| formula | space group | case | theory | remark | result |
|---|---|---|---|---|---|
| extra Be atom in OSG (SiCOH) in which one quarter of the bridges are CH2 | - | q = 0 e, averaged over the simulation cells | r2SCAN meta-GGA | the glass is a bond-switching model; charge or spin leaves the guest in some cells | QTAIM charge of Be at the transition state of migration 1.73 e; saddle-point net spin moment for migration 0.0 μB; first-neighbor distance of Be at the saddle point for migration 1.35 angstrom; E_strain(TS) of the amorphous host, migration 6.61 eV |
| CoAl | Pm-3m | free-standing 2.11 nm diameter [100] nanowire, 88 atoms per repeat, as Al44Co44 | r2SCAN on rescaled PBEsol geometries | not checked against measurements | energy ΔE above the bulk crystalline phase (T = 0 K) 0.343 eV/atom; effective surface energy γ_eff at 0 K (excess energy per nominal area) 2.59 J m⁻² |